Calculated properties

DFT (r2SCAN) predicts that Y₃Ni₂Sn₄ (C2/m) has a Ni–Sn nearest-neighbor distance of 2.56 Å, an Y–Ni nearest-neighbor distance of 2.85 Å and an Y–Sn nearest-neighbor distance of 3.13 Å.

DFT (r2SCAN) gives TbRhO₃ (Pnma) a Rh–O nearest-neighbor distance of 2.04 Å and a Tb–O nearest-neighbor distance of 2.23 Å.